DFT results

## (110) Au5Cu4Ge surface (P4/mmm), 8.8 Å film
DFT-HSE06 results
remark: doubtful
density of states within about 0.2 eV of the Fermi level: 0.284 states/eV per atom

## Pd2Ag5 (C2/c), (001) surface, 7.3 Å film
r2SCAN+SOC results
remark: doubtful
density of states within about 0.2 eV of the Fermi level: 0.275 states/eV per atom

## RuCoCu, thin (10-10)-oriented layer, about 9 Å thick
DFT-r2SCAN results
density of states within about 0.2 eV of the Fermi level: 0.792 states/eV per atom
spin polarisation near the Fermi level: -18.56 %
largest spin moment on one atom: 2.122 μB

## Ba4PtP (C2/c), (001) surface, 9.5 Å film
DFT-HSE06 results
density of states within about 0.2 eV of the Fermi level: 0.704 states/eV per atom